We ran TASK on an In dangling bond with two P and one O back bonds near the interface between Al2O3 and In-terminated InP(001) (in InP, 0.3 Å from the lower cation-terminated InP(001)/Al2O3 interface (no. 2)) (remark: one site in one model; a metastable level in HSE06; the defect moves or rebonds away from this site; the same calculation in HSE06 failed its lab check on Si and SiC) and found that its energy of the +1/0 transition level relative to the valence-band edge of InP is 1.36 eV.
When interstitial H near the interface of HfO2 on In-terminated InP(001) (1.5 Å into the InP from interface 2, the lower cation-terminated (001) face of InP against HfO2, bonded to 1 P at charge +1, bonded to 1 P at charge -1) is calculated with TASK (remark: one site in one model; one charge is only metastable; a charge may be bound only by the small cell; the same calculation in HSE06 missed its lab check), the energy of the +1/0 transition level relative to the valence-band edge of InP is 1.88 eV.